Calculations on an ordered monolayer of the thiol C12H23F3S (R-SH → RS* + ½ H2, R = 12,12,12-trifluorododecyl) on Ni(111) (clean surface) (3.85 × 10¹⁴ molecules/cm², 1 per cell) with r2SCAN+rVV10 on rev-vdW-DF2 geometries (remark: not checked against measurements; uncertain by about 0.2 μB) yield a FM slab spin moment difference, coated minus uncoated of -0.2 μB per molecule.
With BEEF-vdW on rev-vdW-DF2 geometries, we obtain for an ordered monolayer of the carboxylic acid C12H25NO2 (R-COOH → RCOO* + ½ H2, R = 11-aminoundecyl) on bare Co(0001) (3.81 molecules per nm², 1 per cell) (remark: not checked against measurements; uncertain by about 0.2 μB) a FM slab spin moment difference, coated minus uncoated of 0.0 μB per molecule.